Simulation summary

La3Pd2CuIn3 (space group P-62m)
functional: HSE06
remark: doubtful: it includes the strain energy of another functional's geometry
formation energy: -0.8 eV per atom

tetragonal YAuBi2 (space group P4/mmm), Au_Bi^{0}, 32-atom cell, from the pure elements
functional: vdW-DF-cx
remark: doubtful: it includes the strain energy of another functional's geometry
energy of formation: 0.1 eV

(010) orthorhombic Pb5S2SeTe2 surface (space group Imm2), 6.2 Å film
functional: revTPSS
ionisation energy: 4.4 eV

monoclinic HfMoSn2Se8 (space group C2/m), 2D sheet, 2 layers
functional: LDA
remark: not the ground state
average DOS within approximately ±0.2 eV of the Fermi level: 0.524 states/eV per atom
largest local magnetic moment (spin contribution): 0.005 Bohr magnetons

trigonal Au2Cu4Sn5Bi (space group P3m1), Vac_Au^{0} (site 1 of 2), 36-atom cell
functional: HISS
average DOS within approximately ±0.4 eV of the Fermi level: 0.291 states/eV per atom

monoclinic Y3Ir2Ga9 (space group C2/m)
functional: HSE06
average DOS within approximately ±0.4 eV of the Fermi level: 0.201 states/eV per atom

trigonal Zn8S5Te3 (space group P3m1), Cd_Zn (site 6 of 8), 1 in 32
functional: HSE06
energy of substitution: 0.2 eV

tetragonal V8Au (space group I4/mmm)
functional: r2SCAN+SOC
average DOS within approximately ±0.2 eV of the Fermi level: 0.959 states/eV per atom

tetragonal CuHg2AlSe4 (space group I-4), Cd_Hg (site 1 of 2), 1 in 8
functional: r2SCAN
lattice parameter a: 5.913 Å
c-axis lattice parameter: 11.53 Å
mean dopant-site bond length (CN = 4): 2.655 Å
relative change in mean atomic volume: -0.122 %

scheelite-type CaMoO4, W_Mo, 1 in 8
functional: HSE06
remark: doubtful: it includes the strain energy of another functional's geometry
energy of substitution: -0.7 eV

cubic WRh3 (space group Pm-3m)
functional: r2SCAN
formation energy: -0.2 eV per atom

monoclinic SrGe2O5 (space group C2/c), In_Ge (6-fold site), 1 in 8
functional: r2SCAN
total magnetic moment per cell: 1 Bohr magnetons
largest local magnetic moment (spin contribution): 0.272 Bohr magnetons

monoclinic Ga5Al7 (space group C2/m), Vac_Ga^{0} (next to 10 Al and 2 Ga), 36-atom cell, Al-rich
functional: r2SCAN
remark: doubtful
energy of formation: 0.4 eV

rhombohedral Sn3P4 (space group R-3m)
functional: PBEsol
volume per atom: 24 A^3/atom

InSbO3, Ge_In in a sheet, 1 in 6
functional: HSE06
remark: doubtful: it includes the strain energy of another functional's geometry
energy of substitution: 2.2 eV

PtSiS, (100) film, about 9 Å thick, with Te for the outermost S
functional: PBEsol
mean distance to the closest neighbouring atom: 2.273 Å
vertical distance between the top and bottom atoms: 8.201 Å
distance from a substituted site to the nearest host atom in the film: 2.585 Å